Simulation summary

- Si44N62H26 supercell representing amorphous SiN:H with 20 at% H, reaction Si-N + H2S → Si-SH + H-N of one molecule with one Si-N bond, representative scissile bond of 1.75 Å, attacked Si center 4-fold coordinated by N, departing N 3-fold by Si, angled 112° and 124° from that bond: rev-vdW-DF2 on r²SCAN+rVV10 geometries (remark: barely checked against measurements; the glass is a bond-switching model; other bonds change too; probably about 0.2 eV too low, to judge by coupled cluster on molecules; the attacked bond doesn't fully break) reaction barrier measured from the free molecule and the empty glass 5.71 eV, E_TS − E(lowest state of the molecule beside the bond) 4.81 eV
- the aqueous equilibrium [TaO(OH)4(H2O)]⁻ + H4SiO4 ⇌ [TaO(H3SiO4)(OH)3(H2O)]⁻ + H2O, ligand, in any protonation state: silicate: PBE0-D3(BJ)/SMD//B3LYP-D4 with no outer waters (remark: not checked against measurements, and ωB97M-V/SMD's mean absolute error on binding constants is 8.1 log units) logarithmic equilibrium constant log K at 25 °C 5.1
- reaction MoCp2Cl2* + Al(CH3)3* → MoCp2Cl* + Al(CH3)3Cl* on Mo(110): harmonic transition-state theory on r²SCAN+rVV10//rev-vdW-DF2 (remark: the same calculation in rev-vdW-DF2 missed its lab check on barriers; a pose with a barely broken bond is lower; the barrier may be far too high, as the path may not begin at the reactant's lowest pose; DFT didn't follow the whole path) log10 of the reverse rate constant in s⁻¹ at 300 °C, per site at unit coverages -16.2
- bare Ru(0001), reaction Ru(EtCp)(dmpd) → C14H19Ru* + H* (by C-H scission; Ru(EtCp)(dmpd) = (2,4-dimethylpentadienyl)(ethylcyclopentadienyl)ruthenium) at a full inhibitor layer of trimethoxy(propyl)silane (bound by Si(nPr)(OMe)3 → SiC6H15O3* + ½ H2; 1.9 per nm²), 1.57 nm² cell: rev-vdW-DF2//r²SCAN+rVV10 (remark: not checked against measurements; a product has no bond to the surface, and might desorb) energy change of reaction from isolated reactants to adsorbed products 0.76 eV